r2SCAN predicts that S-doped SnO$_2$ (P42/mnm, 3.12% of O sites substituted, 1.7×10²¹ cm⁻³) (periodic array of neutral dopants, at the undoped r2SCAN lattice, site symmetry m, no spin-orbit coupling) (remark: not checked against measurements; another form is close in energy, and other methods may prefer it; the valence band edge is ill-defined) has a theoretical mean energy of the S p level in the gap (above the valence band edge) of 0.34 eV, a theoretical bottom of the S p level in the gap (above the valence band edge) of 0.31 eV, a theoretical top of the S p level in the gap (above the valence band edge) of 0.39 eV, a filling of the S p level in the gap of 100 % and a share on S of the S p level in the gap of 46 %. LAK on r2SCAN geometries gives S-doped SnO$_2$ (P42/mnm, 2.08% of O sites substituted, 1.1×10²¹ cm⁻³) (periodic array of neutral dopants, at the undoped r2SCAN lattice, site symmetry m, no spin-orbit coupling) (remark: not checked against measurements; another form is close in energy, and other methods may prefer it; the valence band edge is ill-defined) a theoretical mean energy of the S p level in the gap (above the valence band edge) of 0.27 eV, a theoretical bottom of the S p level in the gap (above the valence band edge) of 0.24 eV, a theoretical top of the S p level in the gap (above the valence band edge) of 0.31 eV, a filling of the S p level in the gap of 100 % and a share on S of the S p level in the gap of 44 %.